Within r2SCAN+rVV10, a tetragonal SrMoO4(001)/tetragonal LaCuOS(001) junction is found to have a work of separation of 0.947 J m⁻², a shortest interatomic distance across the interface of 2.04 Å and an interface dipole potential of -0.336 eV.
a trigonal SnS2(0001)/hexagonal ZnS(10-10) [4H polytype] junction was studied in r2SCAN+rVV10, where its work of separation equals 0.309 J m⁻², its shortest interatomic distance across the interface equals 2.55 Å and its interface dipole potential equals -0.509 eV.
a cubic SrF2(110)/tetragonal CuGaSe2(101) junction, coincidence cell 2 was studied in r2SCAN+rVV10, where its work of separation equals 0.443 J m⁻², its shortest interatomic distance across the interface equals 1.87 Å and its interface dipole potential equals -1.57 eV.
Within r2SCAN+rVV10 with HSE06 band edges, P-3m1 Ta2C(0001) on C2/c V2Se9(110) (remark: this method failed a lab check: a barrier's change between two metals on one substrate) is found to have a Schottky barrier height for electrons of 0.881 eV and a Schottky barrier height for holes of 0.653 eV.